First-principles data

r²SCAN predicts that the Mg-Pt-Zn compound MgPtZn$_{2}$ (I4/mmm) has a V$_{zz}$(Mg) of 2.07 ×10²¹ V/m², an electric field gradient asymmetry η at the magnesium nucleus of 0.00, a magnitude of e²qQ/h at the Mg site of 9.97 MHz, a highest ν$_{NQR}$(Mg) of 2.99 MHz, a V$_{zz}$(Zn) of -3.64 ×10²¹ V/m² and an electric field gradient asymmetry η at the zinc nucleus of 0.00.
r²SCAN predicts that Hf2CrRh (P4/mmm) has an imaginary part of the interband dielectric function at 3 eV of 16 and an imaginary part of the interband dielectric function at 5 eV of 11.